Calculated properties

Q: What does transition-state theory on rev-vdW-DF2//r²SCAN+rVV10 give for the reaction MoF6 → MoF5* + F* at a full inhibitor layer of bis(dimethylamino)dimethylsilane (bound by SiMe2(NMe2)2 + H* → SiC4H12N* + C2H7N; 2.1 per nm²), less one molecule per cell, on amorphous SiO2 surface with an OH density of 4.1 nm⁻² (1.45 nm² cell, gas at 10 Pa) (remark: not checked against measurements; a product has no bond to the surface, and might desorb; its electronic state is in doubt; one patch of a glass that a learned potential made; the product can fall back, so it assumes a further step that takes 1 s; the reference layer relaxed to a lower form; the slab has a lower form; with estimated vibrations)?
A: The log10 of the net rate per site in s⁻¹, ignoring competing reactions (250 °C) is -13.9, the log10 of the net rate per site in s⁻¹, ignoring competing reactions (400 °C) is -10.7 and the log10 of the net rate per site in s⁻¹, ignoring competing reactions (550 °C) is -8.8.